Calculated properties

Task: estimate the SevenNet-0 (machine-learned potential) result for substitutional aluminum on the gallium site (6-fold site) in intermetallic Y3Cu2Ga9 in C2/m (sublattice concentration 1/18).
Answer: substitution energy E_sub -0.04 eV

Q: What does PET-MAD-S 1.6 (machine-learned potential) give for substitutional copper on the iridium site (next to 1 Cr and 11 Ir) in intermetallic CrIr8 in I4/mmm (sublattice concentration 1/24)?
A: The substitution energy E_sub is 0.61 eV.

Q: What does mBEEF give for substitutional lutetium on the yttrium site (next to 6 Zn) in intermetallic YZnSn in P63/mmc (sublattice concentration 1/12) (remark: doubtful: it includes the strain energy of another functional's geometry)?
A: The substitution energy E_sub is 0.45 eV.

Task: estimate the DFT (PBEsol) result for substitutional silicon on the aluminum site in intermetallic Sc9ZrAl2 in P4/mmm (sublattice concentration 1/4).
Answer: substitution energy E_sub -0.51 eV

Task: estimate the DFT (PBEsol) result for Fe substituting for Pt (13-fold site) in Pt2PdGe in Fmmm (1 in 16).
Answer: substitution energy E_sub 0.65 eV

Task: estimate the DFT (PBEsol) result for substitutional lead on the molybdenum site in scheelite-type CaMoO4 in I41/a (sublattice concentration 1/8).
Answer: substitution energy E_sub 9.46 eV

Task: estimate the MACE-MPA-0 (machine-learned potential) result for substitutional aluminum on the zinc site in intermetallic CsRb3Zn2Sn2 in Pm (sublattice concentration 1/8) (remark: doubtful: it relaxed to a cell whose proportions differ from the given one's by over 8%).
Answer: substitution energy E_sub 0.28 eV

Task: estimate the r2SCAN meta-GGA result for substitutional silver on the copper site in Cu2Cr3SbS8 in R-3m (sublattice concentration 1/4).
Answer: substitution energy E_sub 0.62 eV

Q: What does DFT (PBEsol) give for substitutional arsenic on the selenium site in Ba2Zn2O2SeTe in P3m1 (sublattice concentration 1/4)?
A: The substitution energy E_sub is 2.14 eV.

Q: What does BLYP give for substitutional tantalum on the hafnium site (8-fold site) in intermetallic Hf5In3 in P63/mcm (sublattice concentration 1/20) (remark: doubtful: it includes the strain energy of another functional's geometry)?
A: The substitution energy E_sub is 0.40 eV.

Task: estimate the PET-OMat-S (machine-learned potential) result for substitutional iodine on the tellurium site (next to 2 In, 1 La and 3 Sr) in strontium lanthanum indium telluride Sr2LaInTe4 in P2/m (sublattice concentration 1/16).
Answer: substitution energy E_sub -0.08 eV

Q: What does SevenNet-0 (machine-learned potential) give for substitutional cadmium on the aluminum site (site 1 of 2) in defect chalcopyrite HgAl2S4 (sublattice concentration 1/10)?
A: The substitution energy E_sub is 2.07 eV.